1. monoclinic NaLiHSiB3O8 in P2_1/c, #14: PBE E_f -2.34 eV/atom